Computed values

compound, symmetry, system, functional, result, measured
hexagonal La2O3, -, +0.5% biaxial strain parallel to (0001), SevenNet-0 (machine-learned potential), "E_strain 0.510 meV/atom; average in-plane normal stress (+ tensile, − compressive) 0.977 GPa", -
lanthanum aluminum sulfide LaAlS3, I-4m2, fixed LaAlSe3 cell, PBE+D3(BJ), elastic tensor component C44 9.27 GPa; Poisson's ratio ν_H in the Hill approximation 0.271; v_L (polycrystal) 4.621 km s⁻¹; transverse elastic wave velocity in the polycrystal 2.589 km s⁻¹; θ_D from elastic constants 278.3 K, -
ordered In0.5Al0.5P0.5Sb0.5, Pmm2, -, DFT (PBE), volume per atom 28.1 Å3/atom, -
intermetallic MnAl, P4/mmm, -, DFT (PBEsol), lattice parameter a 2.739 Å; c-axis length 3.417 Å; volumetric mass density 5.308 g/cm³; average nearest-neighbor distance 2.582 Å, "a = 2.77, c = 3.54 Å (τ, tetragonally distorted CsCl type); MnAl (τ (L1_0), P4/mmm): density = 5.2 g/cm³"
In2CN, R-3m, -, rVV10, density of states within about 0.2 eV of the Fermi energy 0.365 states/eV per atom, -
ordered ScIn0.5Ga0.5S3, Cm, -, DFT (LDA), transverse elastic wave velocity in the polycrystal 2.671 km s⁻¹; θ_D from elastic constants 325.1 K, -
gallium nitride GaN, -, free-standing 2D crystal, PBEsol+D3(BJ), electron affinity 3.03 eV, -
MgNaBO3, C2/c, +1% strain applied along the [100] axis, DFT (PBEsol), average electron effective mass 0.46 m_0, -